Formula & System & Theory & Remark & Result \\
\hline
OH-terminated α-cristobalite SiO2(101) bearing 4.9 single Si–OH groups per square nanometer & C atom (in CH4AlO; bonded to 3 H and Al) of the adsorbed product of the step O-AlMe2* + H2O → O-AlMe(OH)* + CH4 (earlier: AlMe3 monomer binds at O-H and loses Me as CH4), adsorbed at an areal density of 0.61/nm² & r²SCAN+rVV10 & the product may have lower forms & length of the C–H bond 1.09 Å; length of the C–Al bond 1.94 Å; vertical offset Δz from the highest non-H atom of the pre-adsorption surface 2.3 Å \\
low-density a-InGaZnO4 (ρ = 5.24 g/cm³) & Ga atom (bonded to 4 O at 1.83 to 1.89 Å), melt-quench model no. 8, without defects & LAK on r²SCAN geometries & such values missed their lab check; a learned potential made the glass & ⁷¹Ga quadrupole coupling C_Q (eQV_zz/h) 15.6 MHz \\
hydroxylated α-Al2O3(0001) surface with 15.3 bridging OH groups per nm² & Si atom (in Cl5Si2; bonded to 3 Cl and Si) of the adsorbed product of the step O-H* + Si2Cl6 → O-Si(SiCl3)Cl2* + HCl (SiCl3 = trichlorosilyl), adsorbed at an areal density of 0.73/nm² & PBEsol ΔSCF on r²SCAN+rVV10 geometries & not checked against measurements; the product may have lower forms & Si 2p3/2 binding energy shift relative to Si bonded to 3 Cl and Si in gas-phase Si2Cl6 -3.18 eV \\
Si & Zn_Si–Ge_Si pair, charge +1, spin 3/2, about C3v symmetry, nucleus: Ge with 3 Si at 2.39 Å and 1 Zn at 2.49 Å, part of the defect, 2.49 Å from the atom with the most spin & hybrid DFT (HSE06) & the ground state is unsure; probably depends on the cell's size; sensitive to the k-mesh; the isotropic part lacks core polarization & ⁷³Ge principal hyperfine coupling constant of smallest magnitude -2.03 MHz; ⁷³Ge principal hyperfine coupling constant of intermediate magnitude -2.03 MHz; principal component of A(⁷³Ge) with the largest absolute value -16.5 MHz \\
elementary step SiHOH* + * → OH* + SiH* on Ru(0001) & - & harmonic transition-state theory on rev-vdW-DF2 & this method missed its lab check on barriers; a bond is so stretched that an adsorbate may be little more than its pieces; the barrier may be far too high, as the path may not begin at the reactant's lowest pose & log10 of the forward rate constant in s⁻¹ at 200 °C -2.4; log10 of the forward rate constant in s⁻¹ at 300 °C 0.1; log10 of the forward rate constant in s⁻¹ at 400 °C 1.8 \\